First-principles data

| Crystal | Case | Functional | Remark | Result |
|---|---|---|---|---|
| the gas-phase dissociative ionization e⁻ + CHFBr → CHBr⁺ + F + 2 e⁻ | - | B2GP-PLYP-D3(BJ)//ωB97X-D3(BJ) | not checked against measurements | 0 K thermochemical limit for the reaction 13.70 eV |
| the gas-phase dissociative ionization e⁻ + BMe3(NMe3) → BMe2(NMe3) + CH3⁺ + 2 e⁻ | - | ωB97M-V//ωB97X-D3(BJ) | not checked against measurements | 0 K thermochemical limit for the reaction 13.88 eV |
| clean TiN(100) | reaction Ru(EtCp)2 → C14H17Ru* + H* (by C-H scission, on the surface's metal atoms; Ru(EtCp)2 = bis(ethylcyclopentadienyl)ruthenium) at a full inhibitor layer of acetic acid (bound by AcOH → C2H3O2* + ½ H2; 5.6 per nm²), 1.78 nm² supercell | rev-vdW-DF2//r²SCAN+rVV10 | not checked against measurements; from a constrained structure, not a true saddle | ETS − E(separated reactants) 2.82 eV; activation energy Ea referenced to the adsorbed state 3.29 eV; inhibitor-induced shift in transition-state energy (inhibited minus uninhibited surface, each at its best site) 2.33 eV |
| In-Ga-Zn oxide (amorphous, 2:2:1 metal atomic ratio) | In atom (bonded to 5 O; 2.73 Å from the defect) at interstitial H (charge +1; as a hydroxyl; nearest metals Zn at 2.5 Å, Zn at 2.6 Å, Ga at 2.7 Å, In at 2.7 Å and In at 2.9 Å) | HSE06 on r²SCAN geometries | such values missed their lab check, which had only other elements; a learned potential made the glass | quadrupole coupling constant C_Q of ¹¹⁵In 233 MHz |